Q: What does PBEsol give for TiNbMo2 intermetallic (space group Fm-3m, cubic)?
A: The V/N is 15.8 Å3/atom.

Task: estimate the r2SCAN result for CsMoO3 (cesium molybdenum oxide) (space group P2_1/m, monoclinic).
Answer: V/N 24.8 Å3/atom

Task: estimate the HSE06 result for Cd2Cs2OSe2 (space group P-1, triclinic).
Answer: V/N 30.2 Å3/atom

Q: What does r2SCAN give for Pd3TeSe3 (space group Cm, monoclinic)?
A: The V/N is 20.8 Å3/atom.